Computed values

We ran r2SCAN+rVV10 on the etch step (*Ge)GeI3 + H(g) → *Ge• + GeHI3(g) (H• breaking the last Ge-Ge back bond) on (111)-oriented germanium in which every top surface atom carries one H atom (supercell cross-section 1.25 nm²) (remark: not checked against measurements) and found that its pre-reaction adsorption energy (negative = favorable) is -0.09 eV.
When the band of the Mo-Cl stretch of Cl bonded to Mo (mixed with the skeletal bend at Mo bonded to Cl and three O; one mode per cell) at the reacting site after the step O-SiMe3* + MoO2Cl2 → O-MoO2Cl* + SiMe3Cl (earlier: SiMe3(NMe2) binds at O-H and loses NMe2 as HNMe2) on Q³ α-cristobalite SiO2(101) surface (4.9 SiOH nm⁻²) (supercell cross-section 1.6 nm²) is calculated with r2SCAN+rVV10 (remark: the product may have lower forms), the average bond length for the stretching mode is 2.278 Å and the interatomic force constant along the bond axis, from the Cartesian Hessian is 14.4 eV/Å².
We ran PBEsol ΔSCF on HSE06 geometries on a Si atom (bonded to 3 O at 1.61 to 1.63 Å and 1 Si at 2.36 Å; 1.4 Å from the defect's centre; 3.5 Å into the amorphous SiO2 from the interface at the C face (000-1) of 4H-SiC) at an O vacancy (charge 0; 3.4 Å into the amorphous SiO2 from the interface at the C face (000-1) of 4H-SiC) in a stack of nitrided SiO2 on the 4H-SiC{0001} faces (remark: atoms' shifts narrowly missed their lab check; one small model of the interface; the frozen core made Si's shifts 12% too large in test molecules) and found that its ΔEB(Si 2p) relative to the same atom in the defect-free system is -0.49 eV, its initial-state component of the Si 2p CLS vs. the same atom in the defect-free cell is -0.10 eV and its final-state component of the Si 2p CLS vs. the same atom in the defect-free cell is -0.39 eV.
When vacancy-mediated calcium diffusion in vanadium aluminium carbide [P63/mmc, no. 194] (substituting for Al, as a complex with a vacant Al site) is calculated with optB86b-vdW on r2SCAN geometries (remark: the same calculation in r2SCAN missed its lab check; an upper bound), the diffusion activation energy at constant vacancy concentration is 0.59 eV.
When an In atom (bonded to 4 O and 1 H; to 5 O without the defect; 1.88 Å from the defect) at an O vacancy holding one H (charge +1; as H on metal; the missing O was bonded to 1 In, 1 Ga and 1 Zn; nearest metals Zn at 1.8 Å, In at 2.0 Å, Ga at 2.5 Å, Ga at 3.3 Å and In at 3.7 Å) in amorphous InGaZnO4 (cooled at 3 K/ps) is calculated with HSE06 on r2SCAN geometries (remark: such values missed their lab check, which had only other elements; a learned potential made the glass), the ¹¹⁵In C_Q is -135 MHz.
When in-plane Hf diffusion at the Cu(111)/TiN(111) coincidence interface (N-terminated TiN) (periodic interface cell with 4:3 surface cells, 30° between the lattices, TiN strain -2.4% × -2.4%) is calculated with RPBE (remark: the same calculation in r2SCAN missed its lab check; an idealized interface; may depend on the cell's width), the activation energy for migration of the Hf interstitial or interstitialcy along [-101] is 1.99 eV and the activation energy for migration of the Hf interstitial or interstitialcy along [1-21] is 1.99 eV.
We ran r2SCAN-D4//ωB97X-D3(BJ) on Al(CH3)F2 + HF → AlF3 + CH4 (gas-phase protonolysis) (remark: the same calculation in ωB97M-V missed its lab check on activation energies) and found that its enthalpy barrier at 298 K with respect to the free reactants on the singlet potential energy surface is -40.8 kJ/mol.
When the gas-phase dissociative ionization e⁻ + LaCl2(OtBu) → LaCl(OtBu)⁺ + Cl + 2 e⁻ is calculated with B2GP-PLYP-D3(BJ)//ωB97X-D3(BJ) (remark: not checked against measurements), the thermodynamic threshold (T = 0 K) is 10.45 eV.
When interstitial Ru in alpha-Al2O3 [R-3c] (charge 0, spin 1, about S6 symmetry, nucleus: Al with 6 O at 1.85 to 2.01 Å, 2.81 Å from the atom with the most spin, mean of 6 alike) is calculated with r2SCAN on HSE06 geometries (remark: the ground state is unsure; the isotropic part lacks core polarization), the isotropic ²⁷Al HFCC is -1.65 MHz and the ²⁷Al dipolar hyperfine coupling b (A∥ = a_iso + 2b) is 0.72 MHz.
When a surface Mo atom (bonded to 10 Mo, and to N and Si of the adsorbate; 0.2 Å above the adsorbate-free surface's top heavy atom; one of 2 alike) beside intact adsorbed SiH2(NHtBu)2 on bare Mo(110) (coverage 0.65 per nm²) is calculated with r2SCAN on r2SCAN+rVV10 geometries (remark: at best metastable, as a reacted form is lower), the ground-state Bader charge of Mo is 0.21 e and the atoms-in-molecules (AIM) charge on Mo with the core vacancy present and its charge counted is -0.24 e.
We ran hybrid DFT (HSE06) on Ga on Al's site next to interstitial N in wurtzite AlN [P63mc] (charge +2, spin 1/2, about C1 symmetry, nucleus: N with 1 N at 1.18 Å and 1 Al at 1.94 Å, part of the defect and with the most spin) and found that its ¹⁴N Fermi contact hyperfine constant is 20.0 MHz, its axial part b of the ¹⁴N hyperfine interaction (A∥ = a_iso + 2b) is 32.6 MHz, its CQ(¹⁴N) is 5.12 MHz, its electric field gradient asymmetry parameter is 0.04, its local spin population from Voronoi analysis is 0.571 electrons and its spin-up minus spin-down s occupation in the atom's PAW sphere is 0.013 electrons.
We ran hybrid DFT (HSE06) on the point defect Fe_Ti in rhombohedral barium titanium oxide [R3m, no. 160] and found that its Fe–O nearest-neighbour bond length for charge +1 is 1.73 Å, its off-center distance of the Fe dopant, charge state +1 is 0.15 Å, its Fe–O nearest-neighbour bond length for charge -1 is 1.99 Å, its off-center distance of the Fe dopant, charge state -1 is 0.05 Å, its Fe–O nearest-neighbour bond length for charge -2 is 2.09 Å and its off-center distance of the Fe dopant, charge state -2 is 0.13 Å.
When a surface Hf atom (bonded to 6 O and N, and to F of the adsorbate; 1.5 Å below the adsorbate-free surface's top heavy atom) beside intact adsorbed BF3 on aminated (001)-oriented monoclinic HfO2 with surface densities of 3.8 nm⁻² for bridging NH2 and 3.8 nm⁻² for bridging OH (θ = 0.95 nm⁻²) is calculated with PBEsol ΔSCF on r2SCAN+rVV10 geometries (remark: its lab check passed, but had no case like this; the surface is metastable, as it has a lower form; less sure for a transition metal in a compound), the Hf 4f7/2 binding energy shift relative to the substrate peak is 0.36 eV.
We ran r2SCAN+rVV10 on SrO-ended tetragonal SrTiO3(001) after HF adsorption at 0.8 per nm² on the bare surface (1.21 nm^2 surface supercell) (remark: from a provisional projection) and found that its mean ICOHP for H-O pairs where the added H binds to 1 O is -9.58 eV and its mean hydrogen–oxygen bond order (ICOBI) for added hydrogen bound to 1 O is 0.72.
We ran transition-state theory on ωB97M-V//r2SCAN+rVV10 on the ligand transfer F* + AlH(CH3)2 → H* + AlF(CH3)2, which hands H to a top Al atom (originally bonded to 5 F) on amorphous AlF3 (1.39 nm² cell) (remark: r2SCAN+rVV10 missed its lab check on barriers; a higher saddle may lie on the way; one site of one small amorphous model; the barrier may be largely the molecule's release from another site; the products lie above the transition state) and found that its log10(k/s⁻¹) from the adsorbed state at 150 °C is 3.0, its log10(k/s⁻¹) from the adsorbed state at 250 °C is 4.9 and its log10(k/s⁻¹) from the adsorbed state at 350 °C is 6.2.
When V_Ge near the fully strained Si0.5Ge0.5/Si(001) heterointerface (depth in Si0.5Ge0.5 = 3.5 Å, relative to interface 1) is calculated with hybrid DFT (HSE06) (remark: one site in one model; shallow levels aren't counted; a nearby site is lower; a lower state of another sort isn't counted), the thermodynamically stable charge state for EF at the Si0.5Ge0.5 valence band maximum is 0.00 e and the q (EF at Si0.5Ge0.5 CBM) is -2 e.